DFT results

Q: What does PBEsol on r2SCAN+rVV10 geometries give for a substrate-free Hf0.5Zr0.5O2 film 5 cation layers thick, cut parallel to the (101) plane of the tetragonal P42/nmc crystal (indices in the a, b, c = 3.6, 3.6, 5.2 Å setting, Hf/Zr alternating plane by plane, after adsorption of 4 HF per side per 45 Å² cell) (remark: not checked against measurements; it may have no barrier to the lower form; only metastable)?
A: The surface energy per unit area (mean of both faces, relative to the crystal and free HF at 0 K) is -0.91 J/m2, the formation energy relative to monoclinic P21/c bulk and gas-phase HF at 0 K is -149.3 meV per cation and the total-energy change on adsorption per HF added to the pristine slab (negative if stabilizing) is -1.496 eV.

Task: estimate the one-shot HSE06 on r2SCAN+rVV10 orbitals and geometries result for an antipolar Pbca HfO2 (011) slab in vacuum (7 cation layers) (Miller indices referred to a 10.0 × 5.2 × 5.0 Å cell, clean surface) (remark: not checked against measurements).
Answer: surface energy per unit area (mean of both faces) 1.76 J/m2, relative energy ΔE referenced to monoclinic P21/c bulk 625.2 meV per cation and total energy of the corresponding bulk phase relative to the bulk m-phase (P21/c) 56.9 meV per cation

Q: What does r2SCAN+rVV10 give for a slab model of the orthorhombic Pbcn ZrO2 (110) surface (free-standing, 2 cation layers) (indices in the a, b, c = 5.0, 5.6, 5.2 Å setting, adsorbate-free, no symmetry breaking allowed) (remark: not checked against measurements; the Pbcn crystal isn't quite a minimum; keeps its phase only while its symmetry is held)?
A: The surface energy per unit area (mean of both faces) is 1.63 J/m2, the relative energy ΔE referenced to monoclinic P21/c bulk is 1135.3 meV per cation, the energy relative to the most stable structure found for this film is 47 meV per cation and the vacuum-level difference ΔE_vac between the two sides (absolute value) is 0.00 eV.

Task: estimate the PBEsol on r2SCAN+rVV10 geometries result for a free-standing (100)-cut slab of Pbca TiO2 (brookite) containing 6 layers of metal atoms (indices for (a, b, c) = (9.2, 5.4, 5.1) Å, 3 HF(ads) per 28 Å² on each side) (remark: not checked against measurements).
Answer: surface energy per unit area (mean of both faces, relative to the crystal and free HF at 0 K) -1.12 J/m2 and total-energy change on adsorption per HF added to the pristine slab (negative if stabilizing) -1.232 eV